hybrid DFT (HSE06) predicts that ordered Ta1.5Nb1.5Pt (#25) has a calculated band gap of 0.00 eV.
DFT (r2SCAN) predicts that the Ti-Pt-Ga compound Ti4PtGa (#97) (+2.4% (110) biaxial strain) has a calculated band gap of 0.00 eV.
HISS+SOC predicts that C4H8N2O2Te (#2) has a calculated band gap of 3.23 eV.
GW (G₀W₀@r²SCAN) gives Pb2HfSnO6 (P4/mmm) a calculated band gap of 3.06 eV.